First-principles data

Q: What does LAK on r²SCAN geometries give for a Zn atom (bonded to 4 O; 2.69 Å from the defect) at interstitial H (charge +1; as a hydroxyl; nearest metals Ga at 2.4 Å, Zn at 2.5 Å, In at 2.5 Å, Zn at 2.7 Å and In at 2.7 Å) in a-InGaZnO (In:Ga:Zn = 4:2:3) (remark: such values missed their lab check; a learned potential made the glass)?
A: The quadrupole coupling C_Q of ⁶⁷Zn is 26.3 MHz.

Task: estimate the CCSD(T)//ωB97X-D3(BJ) result for the gas-phase ion-pair formation e⁻ + InMe2(SiH3) → InMe2⁺ + SiH3⁻ + e⁻ (remark: not checked against measurements).
Answer: thermochemical threshold energy at 0 K 7.14 eV

Q: What does transition-state theory on rev-vdW-DF2//r²SCAN+rVV10 give for 3-hexyne adsorbed on amorphous SiO₂ film surface with an areal OH density of 4.1/nm² (1.45 nm² slab cell, gas phase at 10 Pa) (remark: not checked against measurements; one patch of a glass that a learned potential made; the slab has a lower form)?
A: The log10 of the equilibrium fractional coverage by the intact molecule, ignoring reactions (250 °C) is -5.2.

Task: estimate the r2SCAN result for interstitial tantalum (Taᵢ) diffusion in o-hafnium dioxide in Pca2₁ (path: the lowest for long-range travel along one line, charge +2) (remark: depends on the cell's size; not checked against measurements).
Answer: migration barrier 2.36 eV

Q: What does harmonic transition-state theory on r²SCAN+rVV10//rev-vdW-DF2 give for CH₃CH₂OH* + O* → CH₃CH₂O* + OH* on W(110) (remark: the same calculation in rev-vdW-DF2 missed its lab check on barriers; a lower minimum lies just before the saddle)?
A: The log10 of the forward rate constant in s⁻¹ (200 °C, per site at unit coverages) is 10.7, the log10 of the forward rate constant in s⁻¹ (300 °C, per site at unit coverages) is 10.9 and the log10 of the forward rate constant in s⁻¹ (400 °C, per site at unit coverages) is 11.1.

Q: What does transition-state theory on r²SCAN+rVV10 give for the reaction Si-H* + BCl3 → Si-BCl2* + HCl (ligand exchange on a hydrogen-ended surface) on Si(100)-(2×1), with one H on each dimer atom (1.18 nm² cell) (remark: not checked against measurements)?
A: The log10 of the rate constant of crossing the barrier in s⁻¹ (from the adsorbed state, 300 °C) is 0.0 and the log10 of the rate constant of crossing the barrier in s⁻¹ (from the adsorbed state, 400 °C) is 1.8.

Task: estimate the HSE06-D3(BJ) on r²SCAN+rVV10 geometries result for a parallel bilayer of WSi2N4 on MoSi2N4 in AbBcBbA CaAbAaC stacking (sites lettered from the bottom, anions in capitals, strained to a common lattice) (remark: not checked against measurements; sensitive to the layer spacing, which this method didn't relax).
Answer: energy relative to AbBcBbA BcCaCcB stacking -0.03 meV per unit cell

Task: estimate the r²SCAN on r²SCAN+rVV10 geometries result for a Si atom (in F3Si; bonded to 3 F, and to Co of the surface) of reacted SiF4 (split into F3Si (on Co) and F (on Si)) on bare CoSi2(111), ending in a Si-Co-Si trilayer (coverage 0.91 per nm²) (remark: other products may be lower).
Answer: Bader charge of Si (ground state) 2.48 e, Bader charge of Si (with the core hole, counting its charge) 2.28 e and adsorbate's gain of Bader electrons with the core hole (which overstates the charge transfer) 0.94

Task: estimate the r2SCAN result for an O atom (bonded to 4 In; 3.37 Å from the defect) at interstitial H (charge -1; as a hydroxyl; nearest metals Ga at 2.5 Å, Ga at 2.5 Å, In at 2.5 Å, In at 2.6 Å and In at 2.7 Å) in amorphous In-Ga oxide (In:Ga = 3:1) (remark: such values missed their lab check; a learned potential made the glass; metals trap two of the electrons, and in HSE06 such forms are almost never as stable as charge +1).
Answer: quadrupole coupling C_Q of ¹⁷O -1.68 MHz and field-gradient asymmetry η 0.62

Q: What does RPBE//rev-vdW-DF2 give for an adlayer of CuCp on Al-terminated θ-CuAl2(001) (A = 1.46 nm²) (remark: not checked against measurements)?
A: The mean formation energy per adsorbate (0.7 per nm², against Cu(s), CH4(g) and H2(g)) is 6.49 eV, the mean formation energy per adsorbate (1.4 per nm², against Cu(s), CH4(g) and H2(g)) is 6.54 eV, the mean formation energy per adsorbate (2.1 per nm², against Cu(s), CH4(g) and H2(g)) is 6.55 eV, the mean formation energy per adsorbate (2.7 per nm², against Cu(s), CH4(g) and H2(g)) is 6.58 eV, the mean formation energy per adsorbate (3.4 per nm², against Cu(s), CH4(g) and H2(g)) is 6.80 eV and the mean formation energy per adsorbate (4.1 per nm², against Cu(s), CH4(g) and H2(g)) is 6.99 eV.

Task: estimate the r²SCAN-D4//ωB97X-D3(BJ) result for the gas-phase dissociation TiCl2(NH3) → TiCl2 + NH3 (remark: not checked against measurements).
Answer: bond dissociation energy at 0 K 1.26 eV

Q: What does CCSD(T)//ωB97X-D3(BJ) give for the gas-phase diatomic BO dissociating to B + O (remark: not checked against measurements)?
A: The bond dissociation energy at 0 K is 8.20 eV.

Q: What does r²SCAN+rVV10 give for hydroxylated anatase TiO₂(001), with 4.7 terminal OH per nm², after replacing 4.7 OH per nm² by F (cell area 1.28 nm²)?
A: The mean Bader charge before the modification (surface Ti bonded to 1 F of the added atoms) is 2.32 e, the mean Bader charge after the modification (surface Ti bonded to 1 F of the added atoms) is 2.35 e, the mean length of the intact back bonds to O before the modification (surface Ti bonded to 1 F of the added atoms) is 1.928 Å and the mean length of the intact back bonds to O after the modification (surface Ti bonded to 1 F of the added atoms) is 1.944 Å.

Q: What does HSE06 give for N on O's site in amorphous In-Ga-Zn oxide (In:Ga:Zn = 1:4:1) (mean over 3 sites with 1 In + 2 Ga around the replaced O) (remark: a learned potential made the glass; not checked against measurements, and a related check on crystals missed; the RPA puts such levels lower in energy)?
A: The transition level below conduction band (+1/-1) is 1.08 eV.

Task: estimate the r²SCAN on r²SCAN+rVV10 geometries result for Sr in place of Hf paired with a vacancy of O at the 180° domain wall on (010) in polar orthorhombic (Pca21) Hf0.5Zr0.5O2 (with the tetragonal pattern kept and the polar layers in register, cations ordered in planes that alternate along c, charge 0, defect at (0, 0, 0) and (0.25, -0.25, 0.25) of the non-polar parent's cell, 3-fold O site, one defect per 53 Å² of wall) (remark: not checked against measurements; the defect partly reverses its neighbours; the defect changes its form as the wall passes; a layer can be half reversed, so the wall's places are only nominal; the wall slides freely from some places; a lower form on the path isn't counted).
Answer: binding energy to the wall (positive if they attract) 0.459 eV

Task: estimate the r²SCAN+rVV10 on rev-vdW-DF2 geometries result for an ordered monolayer of the thiol C12H23F3S (R-SH → RS* + ½ H2, R = 12,12,12-trifluorododecyl) on bare Ru(0001) (3.17 molecules per nm², 1 per cell) (remark: not checked against measurements).
Answer: reaction energy per molecule (from the uncoated surface and the gas, negative if favourable) -3.41 eV and work function of the uncoated surface 5.17 eV

Task: estimate the PBEsol ΔSCF on r²SCAN+rVV10 geometries result for a surface Mo atom (bonded to 10 Mo, and to N and Si of the adsorbate; 0.1 Å above the adsorbate-free surface's top heavy atom) beside reacted SiMe2(NMe2)2 (split into C5H15N2Si (on Mo) and CH3 (on Mo)) on bare (110)-oriented molybdenum surface (adsorbed at an areal density of 0.89/nm²) (remark: its lab check passed, but had no case like this; other products may be lower).
Answer: core-level Mo 3d5/2 binding energy (from the Fermi level, calibrated to one measured line) 227.81 eV and core-level Mo 3d5/2 binding-energy shift (relative to the substrate's own line) -0.09 eV

Task: estimate the r²SCAN-D4//ωB97X-D3(BJ) result for the gas-phase dissociative electron attachment e⁻ + TiF(NMe2) → TiF + NMe2⁻ (remark: not checked against measurements).
Answer: thermochemical threshold energy at 0 K 3.08 eV

Q: What does r²SCAN + spin-orbit coupling give for CsCl-type RuGa (r2SCAN-relaxed structure)?
A: The mean Fermi velocity is 6.80 ×10⁵ m/s.

Task: estimate the r²SCAN+rVV10 result for the reaction Si-O + HF → Si-F + H-O of one molecule with one Si-O bond in borosilicate glass with four B to 15 Si (modelled as Si30B8O72) (at one 1.63 Å bond picked as typical, with the attacked Si bonded to 4 O, and the leaving O to 2 Si at an angle of 126° to the bond) (remark: the glass is a bond-switching model; the highest of 2 saddles).
Answer: zero-point correction to the transition-state energy (relative to the free gas and the empty glass) 0.01 eV

Task: estimate the LAK + Landauer transport result for an interstitial fluorine impurity at the (101) twin interface in C54 TiSi₂ (2.49 nm⁻² solute, setting a < b < c) (remark: the same calculation in r2SCAN missed its lab check on pure metals' clean boundaries; may not be converged).
Answer: specific resistance added to the clean boundary's 0.529 fΩ m², specific resistance 1.49 fΩ m², mean electron reflection probability 49.2 % and Landauer conductance per area 0.3291 ×10¹⁵ S/m²

Q: What does CCSD(T)//ωB97X-D3(BJ) give for the gas-phase ion-pair formation e⁻ + Br2 → Br⁺ + Br⁻ + e⁻ (parent molecule: bromine) (remark: not checked against measurements)?
A: The thermochemical threshold energy at 0 K is 10.25 eV.

Task: estimate the r2SCAN result for wurtzite GaN doped with 33.3% Sc on the cation sites ((0001) film, biaxial strain ε = +1%, one quasi-random cation arrangement in a Ga₃₂Sc₁₆N₄₈ cell) (remark: not checked against measurements).
Answer: electromechanical coupling kt² 13.1 %

Q: What does harmonic transition-state theory on rev-vdW-DF2 give for the dissociation of adsorbed Al(CH₂CHCH₂)Cl into adsorbed Al(CH₂CHCH₂) and Cl on the Al/Ir-terminated IrAl(110) surface (remark: this method missed its lab check on barriers)?
A: The log10 of the forward rate constant in s⁻¹ (200 °C) is 4.2, the log10 of the forward rate constant in s⁻¹ (300 °C) is 5.9, the log10 of the forward rate constant in s⁻¹ (400 °C) is 7.1 and the log10 of the backward rate constant in s⁻¹ (300 °C, per site at unit coverages) is 12.8.